DFT results

Crystal; Space group; System; Method; Remark; Result
wurtzite GaN; No. 186; point defect H(N); DD-RSH-CAM; -; "highest stable charge state 2 e; lowest stable net charge 0.00 e"
α-cristobalite SiO2(101) with 4.9 single silanols per nm²; -; "reaction O-Si(nPr)(OMe)2* + H2O → O-Si(nPr)(OH)(OMe)* + MeOH (co-reactant's ligand exchange; following O-H* + Si(nPr)(OMe)3 → O-Si(nPr)(OMe)2* + MeOH; the grafted Si is bonded to one O of the surface), 1.63 nm² cell"; transition-state theory on rev-vdW-DF2//r2SCAN+rVV10; "r2SCAN+rVV10 missed its lab check on barriers; a higher saddle may lie on the way"; "log10 k (s⁻¹) for barrier crossing from the adsorbed state, 300 °C 1.2; log10 k (s⁻¹) for barrier crossing from the adsorbed state, 400 °C 2.7"
gaseous Ta(N(CH3)2)5; -; partial pressure 10 Pa in 100 Pa of N2; unimolecular rate theory on PBE0-D3(BJ); the same calculation in ωB97M-V missed its lab check on main-group rates; "common logarithm of the total one-step unimolecular decomposition rate constant, in s⁻¹, at 100 °C -4.1; common logarithm of the total one-step unimolecular decomposition rate constant, in s⁻¹, at 200 °C -0.3; common logarithm of the total one-step unimolecular decomposition rate constant, in s⁻¹, at 300 °C 2.2; common logarithm of the total one-step unimolecular decomposition rate constant, in s⁻¹, at 400 °C 3.9; decomposition temperature at a total one-step unimolecular rate of 0.01 s⁻¹ 150 °C"
the gas-phase dissociation TiF4(NHMe2)⁺ (in loosely held pieces) → TiF3(NHMe2) + F⁺; -; -; ωB97M-V//ωB97X-D3(BJ); not checked against measurements; dissociation energy D_0 13.90 eV
the gas-phase ion-pair formation e⁻ + PdCp(OH) → PdCp⁺ + OH⁻ + e⁻; -; -; ωB97M-V//ωB97X-D3(BJ); "not checked against measurements; a ground state's spin is unsure"; thermodynamic threshold (T = 0 K) 7.79 eV
SiCl3I_ads → SiCl3_ads + I_ads on silicon-terminated NiSi2(111); -; -; harmonic transition-state theory on rev-vdW-DF2; this method missed its lab check on barriers; "log10 k_f(200 °C) in s⁻¹ 8.0; log10 k_f(300 °C) in s⁻¹ 8.8; log10 k_f(400 °C) in s⁻¹ 9.3; lg(k_rev/s⁻¹) at 300 °C, site-normalised, unit coverages -1.9; log10 of the reactive sticking probability at 300 °C -4.0"
diamond cubic Si; Fd-3m; In on Si's site next to interstitial Fe, charge +1, spin 2, about Cs symmetry, nucleus: Si with 3 Si at 2.34 to 2.38 Å, 1 Fe at 2.41 Å and 1 In at 2.65 Å, 2.41 Å from the atom with the most spin, mean of 2 alike; DD-PBE0 on HSE06 geometries; -; Voronoi spin population of the atom 0.153 electrons
4H-SiC; P63mc; Mg on C's site, 4H polytype, quasi-cubic (k) C site, charge +2, 2 unpaired electrons, Mg relaxed off the site; PBEsol; "its small supercell probably lowers the symmetry; from a small supercell, whose images affect the defect strongly"; "smallest eigenvalue of the on-site force-constant matrix of Mg 5.8 eV/Å²; intermediate principal value of the onsite force-constant tensor Φ_ii of the magnesium atom 6.0 eV/Å²; on-site spring constant k_max of magnesium in the direction of greatest stiffness 17.7 eV/Å²"